r2SCAN meta-GGA gives the C1 Cr1 Ti1(11-20) surface (R3m, No. 160) (10.3 Å thick film) a near-Fermi-level density of states (DOS, window half-width ≈ 0.2 eV) of 0.806 states/eV per atom.
HSE06 hybrid DFT predicts that a (11-20) film of SrNiSi2 (about 10 Å thick (on the ordered crystal's own axes), with Ir for the outermost Ni) has a near-Fermi-level density of states (DOS, window half-width ≈ 0.2 eV) of 0.336 states/eV per atom.
PET-OMat-S+D3(BJ) (machine-learned potential) predicts that S_Hg× (site 3 of 3) in Cd1 Hg3 S6 Zn2 (P3m1, No. 156) (vs. pure elements, 36 atoms/cell) has a ΔEf of 1.80 eV.
HSE06 hybrid DFT gives the Cs2 F6 K1 Rh1(110) surface (Fm-3m, No. 225) (6.4 Å thick film) a calculated lowest direct band-gap energy E_dir of 4.389 eV.
MACE-MPA-0 (machine-learned potential) predicts that S2 Se2 Zr5 (C2/m, No. 12) has a bulk modulus B0 of 74 GPa.
GGA-PBEsol gives Mg substituting for Al in Ta3AlC2 (P63/mmc) (1 in 8) a substitutional energy of 0.93 eV.
rVV10 gives Hf1 Te4 W1 (Cm, No. 8) a formation energy per atom of -0.23 eV/atom.
r2SCAN meta-GGA gives the Pb1 S1 Se1 Sn1(010) surface (P21/m, No. 11) (6.3 Å thick film) an EA of 3.84 eV.
PBEsol+D3(BJ) gives the strontium hexaboride(110) surface (Pm-3m, No. 221) (14.8 Å thick film) a WF of 4.82 eV. When SrB6 (Pm-3m) is measured, the work function is 2.7 eV.
GGA-PBEsol predicts that a neutral N interstitial in Ba2Mg6Ge3 (P31m) (33-atom cell) has a near-Fermi-level density of states (DOS, window half-width ≈ 0.4 eV) of 0.374 states/eV per atom.
r2SCAN+SOC predicts that the C1 Hf2 In2 Ti4(101) surface (I4/mmm, No. 139) (4.9 Å thick film) has a near-Fermi-level density of states (DOS, window half-width ≈ 0.2 eV) of 1.281 states/eV per atom.
optB88-vdW gives the Cu1 La3(110) surface (P4/mmm, No. 123) (7.7 Å thick film) (remark: doubtful: it includes the strain energy of another functional's geometry) a surface energy γ of 0.88 J m⁻².